Calculated properties

formula, symmetry, system, method, remark, result
LiPtGa₂, Fm3̄m, -, SCAN, -, density of states within about 0.2 eV of the Fermi level 0.237 states/eV per atom; mean Fermi velocity 10.46 10⁵ m/s
cubic GeTiO₃, -, -, r2SCAN meta-GGA, -, computed band gap 2.38 eV
zinc-blende SiGe, F4̄3m, -, DFT (PBEsol), -, shear modulus (Hill average) 56.27 GPa; Young's modulus (Hill average) 137.3 GPa; elastic constant C11 137.7 GPa; elastic constant C12 53.58 GPa; elastic constant C44 68.39 GPa
Zr2CN, P4/mmm, -3% uniaxial strain along [001], DFT (PBEsol), -, computed band gap 0.00 eV
PbPdS₂, Imma, -, PET-MAD-S 1.6 (machine-learned potential), without LO-TO splitting, top optical phonon 351 cm-1
Sn₄GeSe₁₀, P3̄m1, +1.2% uniaxial strain along [1-100], PBE+D3(BJ), -, lattice constant a 3.825 Å; lattice constant c 29.66 Å; density 5.950 g/cm³; mean distance to the nearest neighbour 2.698 Å; shortest distance from Se to its first shell of neighbours 2.626 Å; longest distance from Se to its first shell of neighbours 2.730 Å
ScInN₂, C2/m, -, DFT (PBE), without LO-TO splitting, top optical phonon 565 cm-1
PdHgPb4, I422, -2% uniaxial strain along [001], PET-OMat-S (machine-learned potential), -, volume 27.0 Å³/atom